First-principles data

We ran r2SCAN+D4 on the neutral sodium vacancy (VNa) in orthorhombic Br4GaNa (Pnma) (24-atom cell) and found that its net spin magnetisation per cell is 0.992 μ_B and its max. atomic spin moment ms is 0.125 μ_B.